We ran r2SCAN+rVV10 on the band of the symmetric N-C stretch of CH2 bonded to C and N (mixed with the N-Si stretch of SiH2 bonded to N and O; rock of CH3 bonded to C; the lower in wavenumber of 2 such; one mode per cell) at the reacting site before the step O-SiH2(NEt2)* + H2O → O-SiH2(OH)* + HNEt2 (earlier: SiH2(NEt2)2 binds at O-H and loses NEt2 as HNEt2) on amorphous InGaZnO₄ surface carrying 6.9 × 10¹⁴ OH/cm² (cell covering 1.2 square nanometres) (remark: one small patch, and a learned potential made the glass) and found that its mean internuclear distance r of the bonds taking part in the stretch is 1.472 Å, its Cartesian interatomic force constant along the bond is 17.3 eV/Å² and its relative weight of the specified vibration in the band is 38 %. When the protolytic elimination of CH₄ from Al(CH₃)₂Cl + HBr to form Al(CH₃)BrCl in the gas phase is calculated with PW6B95-D3(BJ)//ωB97X-D3(BJ), the enthalpy change from reactants to products at 298 K is -158.6 kJ mol⁻¹.